Formula, System, Theory, Remark, Initial-state O 1s binding-energy shift (relative to its element's mean in the defect-free film) [eV], Initial-state O 1s binding-energy shift (relative to the same atom without the defect) [eV]
amorphous indium-gallium oxide (2:1 In:Ga), "O atom (bonded to 1 In and 2 Ga; 3.22 Å from the defect) at an O vacancy holding one H (charge +1; as H on metal; the missing O was bonded to 2 In and 1 Ga; nearest metals Ga at 1.9 Å, In at 2.1 Å, In at 2.4 Å, Ga at 3.0 Å and In at 3.1 Å)", r2SCAN, "not checked against measurements; a learned potential made the glass; without the cell's charged background, about 0.2 eV higher per unit of positive charge; with the core hole its sign may differ", 0.13, 0.05
amorphous oxide with a metal composition of In:Ga:Zn = 5:1:6, "O atom (bonded to 3 In; 3.03 Å from the defect) at an O vacancy (charge +2; the missing O was bonded to 3 In; nearest metals In at 2.1 Å, In at 2.3 Å, In at 2.4 Å, In at 3.0 Å and In at 3.2 Å)", r2SCAN, "not checked against measurements; a learned potential made the glass; without the cell's charged background, about 0.2 eV higher per unit of positive charge; with the core hole its sign may differ", -0.21, 0.38
amorphous indium-gallium oxide (1:2 In:Ga), "O atom (bonded to 1 In and 3 Ga; to 1 In and 2 Ga without the defect; 2.99 Å from the defect) at an O vacancy holding two H (charge 0; as two H on metals; the missing O was bonded to 3 Ga; nearest metals Ga at 1.9 Å, Ga at 2.3 Å, Ga at 2.4 Å, Ga at 2.9 Å and Ga at 3.0 Å)", r2SCAN, not checked against measurements; a learned potential made the glass; with the core hole its sign may differ, 0.44, 0.30
amorphous In2O3 (a-In2O3), "O atom (bonded to 4 In; 2.36 Å from the defect) at an O vacancy (charge 0; the missing O was bonded to 4 In; nearest metals In at 1.7 Å, In at 2.0 Å, In at 2.3 Å, In at 2.7 Å and In at 3.4 Å)", r2SCAN, not checked against measurements; a learned potential made the glass; with the core hole its sign may differ, -0.06, 0.02